compound; case; functional; remark; most stable defect charge state with the Fermi energy at the amorphous InGaZnO4 valence-band edge [e]; stable charge state at the CBM of amorphous InGaZnO4 [e]
C replacing O, plus added H, near the interface of an amorphous HfO2 layer on amorphous InGaZnO4; distance from interface 2 into the amorphous InGaZnO4: 1.0 Å; HISS; "one site in one model; shallow levels aren't counted; the passivant doesn't stay bonded at the defect; includes a wider rearrangement of the stack"; 7; 5